Simulation summary

hcp cobalt, (0001)-oriented surface, 15.9 Å thick film by PBEsol -> mean distance to the nearest neighbour 2.411 Å, distance between the film's outermost nuclei 13.84 Å, shortest distance between two atoms 2.396 Å
lithium nickel oxide in I4$_1$/amd, (001)-oriented surface, 6.2 Å thick film by PBE -> mean distance to the nearest neighbour 1.940 Å, distance between the film's outermost nuclei 4.696 Å, shortest distance between two atoms 1.889 Å
β-lithium gallate, (100)-oriented surface, 13.5 Å thick film by PBEsol -> mean distance to the nearest neighbour 1.837 Å, distance between the film's outermost nuclei 11.74 Å, shortest distance between two atoms 1.762 Å
Fe$_2$WHf in P4/mmm, (110)-oriented surface, 4.2 Å thick film by PBEsol (remark: doubtful) -> mean distance to the nearest neighbour 2.393 Å, distance between the film's outermost nuclei 2.332 Å, shortest distance between two atoms 2.317 Å
PtHfSe$_2$Te$_2$ in Pm, two-dimensional structure, 1L by PBE+D3(BJ) -> mean distance to the nearest neighbour 2.608 Å, height between the outermost atoms 3.618 Å, lattice constant a 3.817 Å, lattice constant b 6.245 Å
tellurium, (10$\bar{1}$1) surface slab, t ≈ 10 Å, outermost Te atoms replaced with Se by PBEsol -> mean distance to the nearest neighbour 2.474 Å, height between the outermost atoms 5.651 Å, distance from a replaced site to the nearest atom of the rest of the film 2.618 Å
cobalt monogermanide in Pm$\bar{3}$m, (110)-oriented surface, 6.1 Å thick film by PBEsol -> mean distance to the nearest neighbour 2.429 Å, distance between the film's outermost nuclei 4.355 Å, shortest distance between two atoms 2.347 Å
titanium nitride, (110) surface slab, t ≈ 9 Å, outermost Ti atoms replaced with Hf by PBE -> mean distance to the nearest neighbour 2.104 Å, height between the outermost atoms 7.694 Å, distance from a replaced site to the nearest atom of the rest of the film 2.130 Å
rutile titanium dioxide in P4$_2$/mnm, (001)-oriented surface, 4.4 Å thick film by PBE -> mean distance to the nearest neighbour 1.880 Å, distance between the film's outermost nuclei 2.884 Å, shortest distance between two atoms 1.862 Å
GaAuLi$_2$ in F$\bar{4}$3m, (110)-oriented surface, 8.7 Å thick film by r²SCAN -> mean distance to the nearest neighbour 2.596 Å, distance between the film's outermost nuclei 6.830 Å, shortest distance between two atoms 2.535 Å
HfTiN2 in P4/mmm, (110) surface, 4.4 Å film by PBE -> mean distance to the nearest neighbour 2.131 Å, distance between the film's outermost nuclei 2.366 Å, shortest distance between two atoms 2.119 Å
BiSbSe$_2$Te in R3m, two-dimensional structure, 1L by PBE+D3(BJ) -> mean distance to the nearest neighbour 2.936 Å, height between the outermost atoms 7.087 Å, lattice constant a 4.135 Å
ordered TiSi$_{0.5}$Ge$_{0.5}$ in P2$_1$/m, (010)-oriented surface, 7.3 Å thick film by PBEsol -> mean distance to the nearest neighbour 2.479 Å, distance between the film's outermost nuclei 5.879 Å, shortest distance between two atoms 2.365 Å
TaZrS4 in P2/m, sheet, 2 layers by PBE+D3(BJ) -> mean distance to the nearest neighbour 2.485 Å, height between the outermost atoms 8.819 Å, mean spacing of the layers 5.767 Å
Ga3P2As in P3m1, (11-20) surface, 3.9 Å film by PBE -> mean distance to the nearest neighbour 2.335 Å, distance between the film's outermost nuclei 2.654 Å, shortest distance between two atoms 2.307 Å
ordered Ta$_{0.5}$Nb$_{1.5}$O$_5$ in Pm by r²SCAN (remark: doubtful) -> mean distance to the nearest neighbour 1.851 Å
tin monoxide in Pmn2$_1$, two-dimensional structure, 2-layer stack by PBE+D3(BJ) -> mean distance to the nearest neighbour 2.151 Å, height between the outermost atoms 8.435 Å, mean spacing of the layers 5.760 Å
Co$_5$Ru in P2/m, (001)-oriented surface, 6.2 Å thick film by PBE -> mean distance to the nearest neighbour 2.503 Å, distance between the film's outermost nuclei 4.169 Å, shortest distance between two atoms 2.497 Å
NaCl-type tin arsenide, (001)-oriented surface, 11.4 Å thick film by PBEsol -> mean distance to the nearest neighbour 2.779 Å, distance between the film's outermost nuclei 9.102 Å, shortest distance between two atoms 2.746 Å
fcc indium, (311)-oriented surface, 10.1 Å thick film by PBE -> mean distance to the nearest neighbour 3.201 Å, distance between the film's outermost nuclei 8.333 Å, shortest distance between two atoms 3.195 Å
TaNaN$_2$ in R$\bar{3}$m, (11$\bar{2}$0)-oriented surface, 9.3 Å thick film by r²SCAN -> mean distance to the nearest neighbour 2.082 Å, distance between the film's outermost nuclei 8.212 Å, shortest distance between two atoms 1.918 Å
In$_2$Hg in I4/mmm, (100)-oriented surface, 5.1 Å thick film by PBEsol -> mean distance to the nearest neighbour 3.123 Å, distance between the film's outermost nuclei 3.562 Å, shortest distance between two atoms 3.019 Å
Fe$_3$Mn in Cmmm, (010)-oriented surface, 7.9 Å thick film by PBEsol (remark: doubtful) -> mean distance to the nearest neighbour 2.366 Å, distance between the film's outermost nuclei 5.990 Å, shortest distance between two atoms 2.253 Å
NaCl-type indium phosphide, (001)-oriented surface, 16.4 Å thick film by PBEsol -> mean distance to the nearest neighbour 2.696 Å, distance between the film's outermost nuclei 13.80 Å, shortest distance between two atoms 2.687 Å
HfSSe in P3m1, sheet, 3 layers by PBE+D3(BJ) -> mean distance to the nearest neighbour 2.586 Å, height between the outermost atoms 14.94 Å, mean spacing of the layers 5.944 Å
ruthenium diselenide in Pnnm, (100)-oriented surface, 9.8 Å thick film by PBE -> mean distance to the nearest neighbour 2.412 Å, distance between the film's outermost nuclei 9.324 Å, shortest distance between two atoms 2.353 Å
Cd2Zn2Se3Te in Cm, (010) surface, 10.5 Å film by PBEsol -> mean distance to the nearest neighbour 2.495 Å, distance between the film's outermost nuclei 9.439 Å, shortest distance between two atoms 2.376 Å
2H-gallium antimonide, (10$\bar{1}$0)-oriented surface, 7.5 Å thick film by PBEsol -> mean distance to the nearest neighbour 2.611 Å, distance between the film's outermost nuclei 5.581 Å, shortest distance between two atoms 2.578 Å
ordered Hf$_{0.5}$Zr$_{0.5}$Te$_{0.25}$Se$_{0.75}$S, two-dimensional structure by PBE -> mean distance to the nearest neighbour 2.606 Å, height between the outermost atoms 3.507 Å, lattice constant a 7.486 Å, lattice constant b 7.493 Å, mean distance from S to its 3 nearest neighbours 2.560 Å, mean distance from Te to its 3 nearest neighbours 2.924 Å
ZrTi3N4 in R-3m, (11-20) surface, 7.7 Å film by PBE -> mean distance to the nearest neighbour 2.047 Å, distance between the film's outermost nuclei 6.242 Å, shortest distance between two atoms 1.963 Å
CdAgLi$_2$, (110) surface slab, t ≈ 9 Å, outermost Ag atoms replaced with Au by PBEsol -> mean distance to the nearest neighbour 2.717 Å, height between the outermost atoms 7.396 Å, distance from a replaced site to the nearest atom of the rest of the film 2.652 Å
SnSrP in P4/nmm, (100)-oriented surface, 10.8 Å thick film by PBEsol -> mean distance to the nearest neighbour 2.631 Å, distance between the film's outermost nuclei 8.599 Å, shortest distance between two atoms 2.409 Å